monoclinic SnIr2Y2 (C2/c) by r2SCAN+rVV10 → spin polarization P of the electric current (P < 0 for minority spin) 0.00 %, √⟨v_F²⟩ 2.79 10⁵ m/s, lowest plasma frequency ω_p along any direction 2.26 eV, electron mean free path–resistivity product λρ_0 22.0 10⁻¹⁶ Ω m², minimum ρλ over the transport axes 18.1 10⁻¹⁶ Ω m², highest ρλ among the transport axes 28.4 10⁻¹⁶ Ω m²
monoclinic Hf4C3 (C2/m) by DFT-r2SCAN → spin polarization P of the electric current (P < 0 for minority spin) 0.00 %, lowest plasma frequency ω_p along any direction 2.97 eV, ħω_p (largest principal component) 4.12 eV, electron mean free path–resistivity product λρ_0 20.6 10⁻¹⁶ Ω m², minimum ρλ over the transport axes 15.4 10⁻¹⁶ Ω m², highest ρλ among the transport axes 28.2 10⁻¹⁶ Ω m²
cubic NiMo3 (Pm-3n) by DFT-r2SCAN → spin polarization P of the electric current (P < 0 for minority spin) 0.00 %, lowest plasma frequency ω_p along any direction 4.92 eV, ħω_p (largest principal component) 4.92 eV, electron mean free path–resistivity product λρ_0 8.4 10⁻¹⁶ Ω m², minimum ρλ over the transport axes 8.4 10⁻¹⁶ Ω m², highest ρλ among the transport axes 8.4 10⁻¹⁶ Ω m²
cubic Ag2Si (Fm-3m) by DFT-r2SCAN → spin polarization P of the electric current (P < 0 for minority spin) 0.00 %, lowest plasma frequency ω_p along any direction 8.40 eV, ħω_p (largest principal component) 8.40 eV, electron mean free path–resistivity product λρ_0 8.1 10⁻¹⁶ Ω m², minimum ρλ over the transport axes 8.1 10⁻¹⁶ Ω m², highest ρλ among the transport axes 8.1 10⁻¹⁶ Ω m²
orthorhombic Ag3Hf (Pmmn) by DFT-r2SCAN → spin polarization P of the electric current (P < 0 for minority spin) 0.00 %, lowest plasma frequency ω_p along any direction 3.45 eV, ħω_p (largest principal component) 5.05 eV, electron mean free path–resistivity product λρ_0 14.6 10⁻¹⁶ Ω m², minimum ρλ over the transport axes 9.7 10⁻¹⁶ Ω m², highest ρλ among the transport axes 20.8 10⁻¹⁶ Ω m²
tetragonal Sc2Li3 (I4/mmm) by DFT-r2SCAN → spin polarization P of the electric current (P < 0 for minority spin) 0.00 %, lowest plasma frequency ω_p along any direction 2.39 eV, ħω_p (largest principal component) 2.87 eV, electron mean free path–resistivity product λρ_0 18.5 10⁻¹⁶ Ω m², minimum ρλ over the transport axes 17.1 10⁻¹⁶ Ω m², highest ρλ among the transport axes 22.2 10⁻¹⁶ Ω m²
Ta2AlC MAX phase (P63/mmc) by DFT-r2SCAN → spin polarization P of the electric current (P < 0 for minority spin) 0.00 %, lowest plasma frequency ω_p along any direction 2.49 eV, ħω_p (largest principal component) 5.96 eV, electron mean free path–resistivity product λρ_0 14.0 10⁻¹⁶ Ω m², minimum ρλ over the transport axes 10.3 10⁻¹⁶ Ω m², highest ρλ among the transport axes 47.6 10⁻¹⁶ Ω m²
Pd4Cu3 (C2/m) by DFT-r2SCAN → spin polarization P of the electric current (P < 0 for minority spin) 0.00 %, lowest plasma frequency ω_p along any direction 3.72 eV, ħω_p (largest principal component) 4.33 eV, electron mean free path–resistivity product λρ_0 13.9 10⁻¹⁶ Ω m², minimum ρλ over the transport axes 12.8 10⁻¹⁶ Ω m², highest ρλ among the transport axes 16.4 10⁻¹⁶ Ω m²
cubic AlAu2Zr3 (Fd-3m) by DFT-r2SCAN → spin polarization P of the electric current (P < 0 for minority spin) 0.00 %, lowest plasma frequency ω_p along any direction 1.84 eV, ħω_p (largest principal component) 1.84 eV, electron mean free path–resistivity product λρ_0 30.5 10⁻¹⁶ Ω m², minimum ρλ over the transport axes 30.5 10⁻¹⁶ Ω m², highest ρλ among the transport axes 30.5 10⁻¹⁶ Ω m²
rock-salt HfC (Fm-3m) by r2SCAN+rVV10 → spin polarization P of the electric current (P < 0 for minority spin) 0.00 %, √⟨v_F²⟩ 7.61 10⁵ m/s, lowest plasma frequency ω_p along any direction 3.75 eV, electron mean free path–resistivity product λρ_0 27.7 10⁻¹⁶ Ω m², minimum ρλ over the transport axes 27.7 10⁻¹⁶ Ω m², highest ρλ among the transport axes 27.7 10⁻¹⁶ Ω m²
trigonal Bi2Pb2Te5 (P-3m1) by r2SCAN+rVV10 → spin polarization P of the electric current (P < 0 for minority spin) 0.00 %, √⟨v_F²⟩ 4.30 10⁵ m/s, lowest plasma frequency ω_p along any direction 0.52 eV, electron mean free path–resistivity product λρ_0 262.9 10⁻¹⁶ Ω m², minimum ρλ over the transport axes 198.1 10⁻¹⁶ Ω m², highest ρλ among the transport axes 759.8 10⁻¹⁶ Ω m²
HfW (Pm-3m) by DFT-r2SCAN → spin polarization P of the electric current (P < 0 for minority spin) 0.00 %, lowest plasma frequency ω_p along any direction 8.62 eV, ħω_p (largest principal component) 8.62 eV, electron mean free path–resistivity product λρ_0 4.2 10⁻¹⁶ Ω m², minimum ρλ over the transport axes 4.2 10⁻¹⁶ Ω m², highest ρλ among the transport axes 4.2 10⁻¹⁶ Ω m²
cubic Sc3Ge (Pm-3m) by DFT-r2SCAN → spin polarization P of the electric current (P < 0 for minority spin) 24 %, lowest plasma frequency ω_p along any direction 3.33 eV, ħω_p (largest principal component) 3.33 eV, electron mean free path–resistivity product λρ_0 18.5 10⁻¹⁶ Ω m², minimum ρλ over the transport axes 18.5 10⁻¹⁶ Ω m², highest ρλ among the transport axes 18.5 10⁻¹⁶ Ω m²
cubic Pd4RbSb12 (Im-3) by DFT-r2SCAN → spin polarization P of the electric current (P < 0 for minority spin) 0.00 %, lowest plasma frequency ω_p along any direction 3.55 eV, ħω_p (largest principal component) 3.55 eV, electron mean free path–resistivity product λρ_0 19.7 10⁻¹⁶ Ω m², minimum ρλ over the transport axes 19.7 10⁻¹⁶ Ω m², highest ρλ among the transport axes 19.7 10⁻¹⁶ Ω m²
tetragonal Ag2SrLi2 (I4/mmm) by DFT-r2SCAN → spin polarization P of the electric current (P < 0 for minority spin) 0.00 %, lowest plasma frequency ω_p along any direction 4.29 eV, ħω_p (largest principal component) 6.43 eV, electron mean free path–resistivity product λρ_0 15.2 10⁻¹⁶ Ω m², minimum ρλ over the transport axes 10.0 10⁻¹⁶ Ω m², highest ρλ among the transport axes 20.6 10⁻¹⁶ Ω m²
cubic ReV3 (Fm-3m) by DFT-r2SCAN → spin polarization P of the electric current (P < 0 for minority spin) -2 %, lowest plasma frequency ω_p along any direction 7.11 eV, ħω_p (largest principal component) 7.11 eV, electron mean free path–resistivity product λρ_0 5.7 10⁻¹⁶ Ω m², minimum ρλ over the transport axes 5.7 10⁻¹⁶ Ω m², highest ρλ among the transport axes 5.7 10⁻¹⁶ Ω m²
3R-Ta2CS2 (R-3m) by DFT-r2SCAN → spin polarization P of the electric current (P < 0 for minority spin) 0.00 %, lowest plasma frequency ω_p along any direction 1.64 eV, ħω_p (largest principal component) 4.98 eV, electron mean free path–resistivity product λρ_0 19.1 10⁻¹⁶ Ω m², minimum ρλ over the transport axes 13.5 10⁻¹⁶ Ω m², highest ρλ among the transport axes 117.0 10⁻¹⁶ Ω m²
SrRh2B2 (Fddd) by DFT-r2SCAN → spin polarization P of the electric current (P < 0 for minority spin) 0.00 %, lowest plasma frequency ω_p along any direction 1.69 eV, ħω_p (largest principal component) 2.70 eV, electron mean free path–resistivity product λρ_0 41.0 10⁻¹⁶ Ω m², minimum ρλ over the transport axes 31.5 10⁻¹⁶ Ω m², highest ρλ among the transport axes 74.3 10⁻¹⁶ Ω m²
Hf3Zn5 (Cmmm) by r2SCAN+rVV10 → spin polarization P of the electric current (P < 0 for minority spin) 0.00 %, √⟨v_F²⟩ 4.56 10⁵ m/s, lowest plasma frequency ω_p along any direction 3.26 eV, electron mean free path–resistivity product λρ_0 18.0 10⁻¹⁶ Ω m², minimum ρλ over the transport axes 15.2 10⁻¹⁶ Ω m², highest ρλ among the transport axes 22.1 10⁻¹⁶ Ω m²
α2-trititanium aluminide by DFT-r2SCAN → spin polarization P of the electric current (P < 0 for minority spin) 0.00 %, lowest plasma frequency ω_p along any direction 1.64 eV, ħω_p (largest principal component) 3.15 eV, electron mean free path–resistivity product λρ_0 26.3 10⁻¹⁶ Ω m², minimum ρλ over the transport axes 14.2 10⁻¹⁶ Ω m², highest ρλ among the transport axes 45.9 10⁻¹⁶ Ω m²
hexagonal Ta3Bi2S6 (P63/mcm) by r2SCAN+rVV10 → spin polarization P of the electric current (P < 0 for minority spin) 0.00 %, √⟨v_F²⟩ 4.29 10⁵ m/s, electron mean free path–resistivity product λρ_0 35.1 10⁻¹⁶ Ω m², minimum ρλ over the transport axes 29.4 10⁻¹⁶ Ω m², ω_p,a 2.60 eV, ħω_p,b 2.60 eV
rhombohedral Mo4Nb (R-3m) by DFT-r2SCAN → spin polarization P of the electric current (P < 0 for minority spin) 0.00 %, lowest plasma frequency ω_p along any direction 7.25 eV, ħω_p (largest principal component) 7.47 eV, electron mean free path–resistivity product λρ_0 8.1 10⁻¹⁶ Ω m², minimum ρλ over the transport axes 7.6 10⁻¹⁶ Ω m², highest ρλ among the transport axes 8.3 10⁻¹⁶ Ω m²
1T-zirconium ditelluride by DFT-r2SCAN → spin polarization P of the electric current (P < 0 for minority spin) 0.00 %, lowest plasma frequency ω_p along any direction 1.42 eV, ħω_p (largest principal component) 2.54 eV, electron mean free path–resistivity product λρ_0 50.8 10⁻¹⁶ Ω m², minimum ρλ over the transport axes 40.3 10⁻¹⁶ Ω m², highest ρλ among the transport axes 106.1 10⁻¹⁶ Ω m²
monoclinic PdSc2Ge (P21/m) by DFT-r2SCAN → spin polarization P of the electric current (P < 0 for minority spin) 0.00 %, lowest plasma frequency ω_p along any direction 0.82 eV, ħω_p (largest principal component) 2.72 eV, electron mean free path–resistivity product λρ_0 68.5 10⁻¹⁶ Ω m², minimum ρλ over the transport axes 34.3 10⁻¹⁶ Ω m², highest ρλ among the transport axes 171.1 10⁻¹⁶ Ω m²